Simulation summary

compound & system & theory & remark & surface segregation energy from a substitutional site in bulk Mo, solute left at its as-cleaved site (negative if bound) [eV] \\
\hline
Cr at the Σ11 symmetric tilt grain boundary of bcc Mo with boundary plane (113) and tilt axis [1$\bar{1}$0] & one solute atom per 0.99 nm² & DFT (r2SCAN) & not checked against measurements & -0.67 \\